Simulation summary

With HSE06, we obtain for Si on As's site next to a vacancy of As in zinc-blende GaAs in F-43m (charge +1, spin 1/2, about Cs symmetry, nucleus: Ga with 3 As at 2.40 Å, 4.34 Å from the atom with the most spin, mean of 2 alike) (remark: this charge is never the stable one; the isotropic part lacks core polarization) an isotropic hyperfine parameter a(⁶⁹Ga) of 18.4 MHz and a Ga-69 dipolar hyperfine constant A_dip (A∥ = A_iso + 2A_dip) of 12.1 MHz.
With RPBE on r2SCAN geometries, we obtain for solute Ca atoms in titanium monosilicide in Pnma (rich limits from the elemental reference phases or the onset of spontaneous vacancy formation, neglecting secondary compound phases) (remark: the same calculation in r2SCAN missed its lab check; this route is in doubt) an equilibrium Ea for Si-vacancy-assisted diffusion from the ground-state site, Ti-rich of 3.31 eV and an activation energy for Si-vacancy-mediated diffusion at equilibrium under Si-rich conditions, referenced to the most stable site of 7.74 eV.
With PBEsol, we obtain for Sr/Nb co-substituted Pca2₁ ZrO₂ (Sr on 3.12% of cation sites, Nb on 6.25% of cation sites) (0 GPa, one Zr₂₉Nb₂SrO₆₄ quasirandom supercell, spatially uniform +P to −P switching, tetragonal pathway) (remark: not checked against measurements) a total energy change on polarization reversal with the dopant configuration frozen of -4.8 meV per formula unit and a half the switched polarization along c of 54.2 μC/cm².
Calculations on the etch step *Al + *NH2 + HCl(g) → *Al-Cl + NH3(g) (HCl turning NH2 into NH3; once the site has reacted with 1 HCl) on AlN(10-10), with one NH2 on each top Al and one H on each top N (0.93 nm² cell) with HSE06-D3(BJ)//r2SCAN+rVV10 (remark: not checked against measurements; includes the relief of any strain from the step before; no saddle was found) yield an activation barrier relative to the adsorbed reactants of 3.02 eV.
Calculations on O vacancy with added H near the amorphous ZrO₂/amorphous Al₂O₃ interface (5.4 Å into the a-ZrO₂ from interface 1) with HISS (remark: one site in one model; a metastable level in HSE06; the passivant doesn't stay bonded at the defect; includes a wider rearrangement of the stack; the same calculation in HSE06 missed its lab check) yield a (+3/+2) charge transition level above the a-ZrO₂ VBM of 4.65 eV.
With r2SCAN + T-matrix and Boltzmann transport, we obtain for B on O's site in bixbyite In2O3 in Ia-3 (charge +5, B relaxed off the site, like an interstitial beside a vacancy, no free-carrier scattering) (remark: this method missed its lab check on dopants that give free carriers; the defect's scattering is probably a little low) a number density of defects degrading the 300 K lattice thermal conductivity by 10% of 1.4e+19 cm⁻³ and a number density of defects degrading the 300 K lattice thermal conductivity by 50% of 2.4e+20 cm⁻³.
Calculations on a Zn atom (bonded to 4 O; 2.87 Å from the defect) at interstitial H (charge -1; as H on metal; nearest metals Zn at 1.8 Å, In at 2.0 Å, In at 2.1 Å, Zn at 2.9 Å and Zn at 2.9 Å) in non-crystalline In-Zn oxide of metal composition In:Zn = 1:2 with r2SCAN (remark: such values missed their lab check; a learned potential made the glass; usually not the lowest form at this charge; includes a lasting rearrangement of the glass) yield a C_Q (e²qQ/h) of ⁶⁷Zn of 5.8 MHz and a quadrupole asymmetry parameter η of 0.31.
With ωB97X-D3(BJ), we obtain for the product complex of the gas-phase ligand exchange Co(CH2CHCH2)(CO)3 + SiH(CH3)3 → CoH(CO)3 + Si(CH2CHCH2)(CH3)3 (singlet) a ΔS with respect to the free reactants at 298 K and 1 bar of -178.8 J/(mol K) and a sum of Hirshfeld atomic charges Σq over the fragment from reactant 1 of -0.07 e.
With r2SCAN-D4/SMD//B3LYP-D4, we obtain for oxalic-acid-induced rupture of the Ti-O linkage in the Ti(OH)₃-OTi(OH)₃ cluster (a model of TiO₂) in aqueous solution (1 M etchant, 3 more waters treated explicitly, bond from the metal to the incoming group forms first) (remark: this method missed its lab check; the metal has fewer neighbors than in many solids, so may react far more easily than its film; the metal may hold too few waters; ωB97M-V's barriers on metals are below measured ones; forms with a further bridge, which can be much lower, were left out) an effective activation Gibbs energy at 25 °C (maximum rise above the lowest preceding minimum, reactants included) of 57.5 kJ mol⁻¹ and a log10 of the Eyring rate constant per bond (s⁻¹) at 25 °C and 1 M etchant of 2.7.
Calculations on a shorted capacitor of tetragonal (P4mm) KNbO3 (001) between Au(001) electrodes (16 cation planes thick, ending in NbO2 below and KO above, fcc Au strained to fit the film, abrupt single-domain model, polarized toward the top interface, reached by spontaneous reversal from the opposite polarity) with r2SCAN+rVV10 (remark: not checked against measurements; a band edge is near the Fermi level in r2SCAN+rVV10, so carriers may spill into the film) yield an out-of-plane polarization of the mid-film structure, evaluated at zero field of 45.4 μC/cm².
With PBEsol + non-self-consistent spin-orbit coupling on rescaled r2SCAN geometries, we obtain for a freestanding 1.21-nm-thick (010)-oriented thin film of palladium monosilicide in Pnma (7-layer slab) a g(EF), electronic density of states per atom at the Fermi level of 0.354 states/(eV atom).
With TASK, we obtain for N vacancy close to the Al₀.₂₅Ga₀.₇₅N(0001)/Al₂O₃ interface (depth 1.5 Å in the Al₀.₂₅Ga₀.₇₅N, Ga-polar (0001) face against Al₂O₃, interface 1) (remark: one site in one model; a metastable level in HSE06; the defect moves or rebonds away from this site; a lower state of another sort isn't counted; the same calculation in HSE06 missed its lab check) a thermodynamic charge transition level ε(+3/+2) referenced to the Al₀.₂₅Ga₀.₇₅N valence band maximum of 1.17 eV.
With LAK on r2SCAN geometries, we obtain for a Ga atom (neighbours O at 1.85, 1.85 and 1.85 Å; nearest metal Ga at 2.78 Å; 1.99 Å from the defect) with the most spin in its sphere at an O vacancy (charge +1; the missing O was bonded to 3 Ga; nearest metals Ga at 1.9 Å, Ga at 2.0 Å, Ga at 2.4 Å, Ga at 2.9 Å and In at 3.7 Å) in non-crystalline In-Ga oxide of metal composition In:Ga = 1:5 (remark: a learned potential made the glass; this form is never the stable one in HSE06) a s contribution to the local spin moment in the PAW sphere of 0.067 electrons, a spin-up minus spin-down p occupancy of the atom's PAW sphere of 0.081 electrons and a l = 2 spin population in the atom's PAW augmentation sphere of 0.007 electrons.
Calculations on an O atom (bonded to 3 Ga; 3.63 Å from the defect) at interstitial H (charge +1; as a hydroxyl; nearest metals Ga at 2.4 Å, Ga at 2.5 Å, Zn at 2.5 Å, Ga at 2.6 Å and Ga at 3.4 Å) in non-crystalline Ga-Zn oxide of metal composition Ga:Zn = 2:1 with HSE06 on r2SCAN geometries (remark: such values missed their lab check; a learned potential made the glass; includes a lasting rearrangement of the glass) yield a ¹⁷O QCC (C_Q) of 5.86 MHz.
With r2SCAN, we obtain for an O atom (bonded to 3 In and 1 Zn at 1.99 to 2.20 Å) in a-In–Ga–Zn–O with cation ratio In:Ga:Zn = 5:1:6 (quenched structure 6, no defects) (remark: such values missed their lab check; a learned potential made the glass) a ¹⁷O QCC (C_Q) of 3.20 MHz and a quadrupole asymmetry parameter η of 0.36.
Calculations on a freestanding 0.44-nm-thick (110)-oriented thin film of Al₃Ru₂ in I4/mmm (2-atomic-layer film with current flowing along [11̄0] at 300 K) with RPBE on rescaled r2SCAN geometries (remark: not checked against measurements; functionals differ widely on its moments) yield a ballistic conductance per unit width of 4.99 G₀/nm, a G_ballistic/A of 0.878 ×10¹⁵ S/m², a ballistic G/A as a fraction of the bulk value of 1.75 and a conductivity relative to bulk at the same constant relaxation time of 1.17.
Calculations on CH₃F adsorbate on a bare m-ZrO₂(1̄11) slab (intact molecule, surface coverage 0.75 nm^-2) with ωB97M-V//r2SCAN+rVV10 (remark: not checked against measurements) yield an adsorption energy, defined as E(adsorbate/surface) − E(surface) − E(free adsorbate) of -0.77 eV.
With r2SCAN, we obtain for an O atom (bonded to 3 In; 3.80 Å from the defect) at interstitial H (charge +1; as a hydroxyl; nearest metals Ga at 2.4 Å, In at 2.6 Å, In at 2.8 Å, In at 2.9 Å and Zn at 3.2 Å) in a-In–Ga–Zn–O with cation ratio In:Ga:Zn = 10:1:1 (remark: not checked against measurements; a learned potential made the glass; includes a lasting rearrangement of the glass; without the cell's charged background, about 0.2 eV higher per unit of positive charge; with the core hole its sign may differ) an O 1s BE shift (initial state only) vs. mean O BE of the defect-free film of -0.11 eV and a ΔEB(O 1s, initial state) with respect to the same site in the defect-free cell of 0.06 eV.
With RPBE ΔSCF on r2SCAN+rVV10 geometries, we obtain for a C atom (in C4H9S; bonded to 3 H and C) of reacted BuSH (split into C4H9S (on Si) and H (on Si)) on clean NiSi(010) (Pnma setting, b the shortest axis) (0.89 nm⁻² coverage) (remark: its lab check passed, but had no case like this; the thin slab distorts; the surface is metastable, as it has a lower form; other products may be lower; the hole is probably overscreened in this small cell) a C 1s core-level binding energy (CLBE, Fermi-level reference, aligned to one measured peak) of 285.21 eV.
With r2SCAN, we obtain for an O atom (bonded to 2 In and 1 Ga; 3.16 Å from the defect) at an O vacancy holding two H (charge +2; as one H on metal and a hydroxyl; the missing O was bonded to 1 In and 2 Ga; nearest metals Ga at 1.9 Å, In at 2.2 Å, Ga at 2.5 Å, Ga at 2.8 Å and Ga at 3.6 Å) in amorphous In-Ga oxide (In:Ga = 1:2) (remark: such values missed their lab check; a learned potential made the glass) a ¹⁷O QCC (C_Q) of 4.39 MHz and a quadrupole asymmetry parameter η of 0.89.
With r2SCAN with HSE06 band edges, we obtain for C-site Pt (Pt_C) in silicon carbodiimide nitride in Aea2 (remark: spin-orbit coupling matters here, and is left out; less sure for a partly filled d or f shell; the host's gap may be too narrow) an ε(0/-1) − Ev of 3.29 eV, an Ec − ε(0/-1) of 2.48 eV, an ε(-1/-2) − Ev of 4.00 eV and an Ec − ε(-1/-2) of 1.77 eV.
With HSE06//r2SCAN+rVV10, we obtain for the reaction O(surface) + 2 HF(g) → 2 F(surface) + H2O(g) on α-Al₂O₃(11̄02) (initially bare) after replacement of 8.2 O/nm² with 2 F per O (periodic surface cell, 1.22 nm² in area) (remark: not checked against measurements; a rebuilt layer, which a real surface needn't reach) an average ΔE of reaction over the coverage range from zero to the present coverage of -1.99 eV and an avg. reaction energy, initial coverage 6.6 nm⁻², final coverage as stated of -1.92 eV.
With rev-vdW-DF2//r2SCAN+rVV10, we obtain for the reaction Y* + 3 F* + CH3OH(g) → Y vacancy + YF2(OCH3)(g) + HF(g) at a top Y atom (originally bonded to 3 O and 3 F) on fluorinated bixbyite Y₂O₃(111) with 3.1 F/nm² (periodic surface cell, 1.94 nm² in area) (remark: r2SCAN+rVV10 missed its lab check on which materials etch) a ΔE_rxn per atom removed (overall reaction) of 8.40 eV.
Calculations on the reaction CaBr* + F* + SiBr4(g) → CaBr2* + SiFBr3(g) at a top Ca atom (originally bonded to 7 F) on (111) surface of CaF₂ (periodic surface cell, 1.52 nm² in area) with r2SCAN+rVV10 (remark: not checked against measurements; a state may be metastable) yield a ΔE_uptake of the ligand of -0.68 eV.